Within HISS, SrAu4ZnIn (I-4m2) is found to have a DOS near EF (about ±0.2 eV) of 0.325 states/eV per atom.

CoPt3Al4 (R3, #146) (at 6 GPa) was studied in LDA (VWN), where its DOS near EF (about ±0.2 eV) equals 0.584 states/eV per atom.

Within HSE06, LaPtN (P4_2/mmc, #131) is found to have a DOS near EF (about ±0.2 eV) of 0.199 states/eV per atom.

Within optB88-vdW, Ta3TiMo2 (P4/mmm, #123) is found to have a DOS near EF (about ±0.2 eV) of 1.171 states/eV per atom.

Within r2SCAN, SrPtAl2 (R-3m) is found to have a DOS near EF (about ±0.2 eV) of 0.688 states/eV per atom, a mean carrier speed at the Fermi energy of 4.121 10⁵ m/s, a Drude plasma energy ħω_p averaged over directions of 4.617 eV, a ħω_p,ab of 5.404 eV, an intraband plasma energy for polarisation parallel to the c axis of 2.351 eV and a direction-averaged resistivity scaling figure of merit (ρ0λ) of 14.22 10⁻¹⁶ Ω m².

Within WC, TiTaRu4Al2 (P4/mmm, #123) is found to have a DOS near EF (about ±0.2 eV) of 0.630 states/eV per atom.

Within r2SCAN, Sc2Ag2C (R-3m, #166) is found to have a DOS near EF (about ±0.2 eV) of 0.402 states/eV per atom, a Drude plasma energy ħω_p averaged over directions of 3.111 eV, a ħω_p,ab of 3.503 eV, an intraband plasma energy for polarisation parallel to the c axis of 2.120 eV, a direction-averaged resistivity scaling figure of merit (ρ0λ) of 21.14 10⁻¹⁶ Ω m² and a (ρλ)_ab of 16.96 10⁻¹⁶ Ω m².

Within HSE12, VRh (P4/mmm) is found to have a DOS near EF (about ±0.2 eV) of 0.692 states/eV per atom and a mean carrier speed at the Fermi energy of 6.675 10⁵ m/s.

Within optB86b-vdW, BaPdRhGe2 (I-4m2) (on the lattice of BaCoRhGe2) is found to have a DOS near EF (about ±0.2 eV) of 0.658 states/eV per atom.

Within LDA, HfTaSi2C4 (P3m1) is found to have a DOS near EF (about ±0.2 eV) of 0.266 states/eV per atom.

Within HSE06+D3(BJ), PdNb2S4Se2 (C2/m, #12) (+1% uniaxial strain along [010], other dimensions held) is found to have a DOS near EF (about ±0.2 eV) of 0.139 states/eV per atom, a total energy per atom referenced to zero strain of 0.984 meV per atom and a uniaxial normal stress (compression negative) of 1.609 GPa.

Ti2CoIr2CuGa2 (P-4m2, #115) was studied in vdW-DF-cx, where its DOS near EF (about ±0.2 eV) equals 0.593 states/eV per atom, its spin polarisation near the Fermi level equals 29.38 % and its maximum spin magnetic moment on a single atom equals 1.024 μB.